Computed values

[r²SCAN] CaCN2(11-20) (R-3m), 7.4 Å slab: mean distance to the nearest neighbour = 1.514 Å, distance between the film's outermost nuclei = 5.445 Å, shortest distance between two atoms = 1.228 Å
[PBE] SrFe2As2 (I4/mmm), (100) surface, 7.9 Å film: mean distance to the nearest neighbour = 2.518 Å, distance between the film's outermost nuclei = 6.542 Å, shortest distance between two atoms = 2.325 Å
[PBE] Al6As5P(010) (Cm), 6.0 Å slab: mean distance to the nearest neighbour = 2.433 Å, distance between the film's outermost nuclei = 4.476 Å, shortest distance between two atoms = 2.399 Å
[PBE] Cu2InAl3(110) (Fmm2), 6.6 Å slab: mean distance to the nearest neighbour = 2.568 Å, distance between the film's outermost nuclei = 5.248 Å, shortest distance between two atoms = 2.485 Å
[PBEsol] CoCu(001) (P2/m), 18.2 Å slab: mean distance to the nearest neighbour = 2.411 Å, distance between the film's outermost nuclei = 16.32 Å, shortest distance between two atoms = 2.363 Å
[PBE] Na2Au2PbGe (Cm), (010) surface, 4.6 Å film: mean distance to the nearest neighbour = 2.715 Å, distance between the film's outermost nuclei = 3.345 Å, shortest distance between two atoms = 2.493 Å
[PBEsol] In6P3Sb2As(010) (Cm), 19.5 Å slab: mean distance to the nearest neighbour = 2.594 Å, distance between the film's outermost nuclei = 18.42 Å, shortest distance between two atoms = 2.514 Å
[PBEsol] BaAg2As2(100) (I4/mmm), 9.0 Å slab: mean distance to the nearest neighbour = 2.721 Å, distance between the film's outermost nuclei = 6.868 Å, shortest distance between two atoms = 2.485 Å
[PBE] Cd2SeTe(11-20) (P3m1), 6.8 Å slab: mean distance to the nearest neighbour = 2.684 Å, distance between the film's outermost nuclei = 5.081 Å, shortest distance between two atoms = 2.608 Å
[r²SCAN] HgZnSeTe(11-20) (P3m1), 4.3 Å slab: mean distance to the nearest neighbour = 2.478 Å, distance between the film's outermost nuclei = 2.620 Å, shortest distance between two atoms = 2.381 Å
[PBEsol] Pt2NiTe3, (100)-cut slab, thickness t ≈ 8 Å (ordered-cell indices), Se substitution at the outermost Te sites: mean distance to the nearest neighbour = 2.486 Å, height between the outermost atoms = 5.698 Å, distance from a replaced site to the nearest atom of the rest of the film = 2.464 Å
[PBE] AgAl5(100) (C2/m), 14.1 Å slab: mean distance to the nearest neighbour = 2.841 Å, distance between the film's outermost nuclei = 11.89 Å, shortest distance between two atoms = 2.835 Å
[PBE] In2GaAlN4(11-20) (P3m1), 6.7 Å slab: mean distance to the nearest neighbour = 1.937 Å, distance between the film's outermost nuclei = 5.409 Å, shortest distance between two atoms = 1.813 Å
[PBE] ScAl2N3 (P-3m1), (0001) surface, 12.7 Å film: mean distance to the nearest neighbour = 2.006 Å, distance between the film's outermost nuclei = 10.24 Å, shortest distance between two atoms = 1.986 Å
[PBEsol] orthorhombic PtSi (Pnma), (001) surface, 5.9 Å film: mean distance to the nearest neighbour = 2.441 Å, distance between the film's outermost nuclei = 4.872 Å, shortest distance between two atoms = 2.430 Å
[PBEsol] Co2AlSi2(11-20) (P-3m1), 3.9 Å slab: mean distance to the nearest neighbour = 2.304 Å, distance between the film's outermost nuclei = 2.273 Å, shortest distance between two atoms = 2.274 Å